{"compound": "Cl replacing Si at the (114)[1-10] STGB in C11b MoSi2", "system": "Si-site substitution, d = 1.6 Å from the GB plane, GB area per solute 0.81 nm²", "method": "r2SCAN", "remark": "not checked against measurements", "energy change on moving the solute from a substitutional site in bulk MoSi2 to the segregation site [eV]": -1.56}